TaVB4 (P6/mmm) by MS-B86bl → formation enthalpy -0.7 eV per atom
PbMgCd2TeSSe2 (P1) by r²SCAN → formation enthalpy -0.8 eV per atom
tetragonal InZn$_2$Hf$_3$ (P4/mmm, no. 123) by r²SCAN → formation enthalpy -0.2 eV per atom
tetragonal InNi$_5$P (P4/mmm, no. 123) by r2SCAN+rVV10 → formation enthalpy -0.3 eV per atom